With SCAN, we obtain for tetragonal TiInAg<sub>2</sub>CuSe<sub>4</sub> (P-42m) (remark: doubtful) a hole mass (harmonic mean over directions) of 1.510 m_e.

With PET-OMat-S (machine-learned potential), we obtain for Cd2Zn3TeSSe3 (Pm) a shear modulus (Hill average) of 20.62 GPa, a Young's modulus (Hill average) of 54.16 GPa, a highest zone-centre vibration of the computed cell of 279.0 cm⁻¹, an energy of mixing from Cd2Zn3S2Se3 and Cd2Zn3Te2Se3 in the R3m structure of 2.503 meV/atom, a Poisson's ratio (Hill average) of 0.313 and a longitudinal speed of sound in a polycrystal of 3.845 km/s.

Calculations on an Al<sub>i</sub><sup>0</sup> center in monoclinic AlSbSe<sub>4</sub> (C2/m) (36-atom cell) with r2SCAN+D3(BJ)-ATM yield a density of states within about 0.4 eV of the Fermi level of 0.168 states/eV per atom.

Calculations on orthorhombic Zr<sub>2</sub>SSe<sub>3</sub> (Pmn2<sub>1</sub>) with rVV10 yield a lowest optical phonon at the zone centre (negative if imaginary) of 19.32 cm⁻¹.

Calculations on rhombohedral IrF<sub>3</sub>(11-20) (R-3c) (4.9 Å film) with HISS+SOC yield a calculated smallest direct gap of 3.355 eV.

Calculations on a Cl<sub>S</sub> center (4-fold site) in monoclinic VCu<sub>3</sub>Ba<sub>2</sub>S<sub>6</sub> (C2/c) (1 in 12) with PBEsol+SOC yield a net spin moment of the cell of 0.999 μB, a largest spin moment on one atom of 0.950 μB and a largest orbital moment on one atom, in size of 0.032 μB.

Calculations on a V<sub>Se</sub><sup>0</sup> center (site 3 of 3) in monoclinic Pb<sub>4</sub>SSe<sub>3</sub> (P2<sub>1</sub>/m) (32-atom cell) with LDA yield a calculated gap between filled and empty levels of 0.019 eV.

With r2SCAN+rVV10, we obtain for a 2D slab of monoclinic SnWS<sub>2</sub>Te<sub>2</sub> (Cm) (1 layer) a cleavage energy of 0.38 J/m2.

With HSE06, we obtain for a neutral Sn vacancy in MgSnC2O6 (R-3) (40-atom cell, from the pure elements) a defect formation energy of 2.07 eV.

With PET-OMat-S (machine-learned potential), we obtain for an As<sub>Ge</sub> center (site 4 of 4) in triclinic Ge<sub>4</sub>C (P-1) (1 in 24) a substitution energy of -0.03 eV.

With PET-OMAD-S (machine-learned potential), we obtain for CaRuBN (P4/nmm) a volume of 12.7 Å³/atom.

Calculations on tetragonal PtFeHf<sub>2</sub>Sb<sub>2</sub> (I-42d) with r2SCAN yield an elastic constant C44 of 75.51 GPa, a Poisson's ratio (Hill average) of 0.287, a longitudinal speed of sound in a polycrystal of 4.623 km/s, a transverse speed of sound in a polycrystal of 2.527 km/s and an elastic Debye temperature of 309.8 K.